PBEsol+DMFT run on Al2Rh2Ge (C2/m, No. 12) finished: largest local d moment surviving at long times in the paramagnet = 0.033 Bohr magnetons, largest instantaneous d-shell magnetic moment = 1.129 Bohr magnetons, ratio of the quasiparticle effective mass to the band mass = 1.049
AM05 run on RuZr6Te2 (P-62m, No. 189) finished: formation energy from the elements = -0.63 eV per atom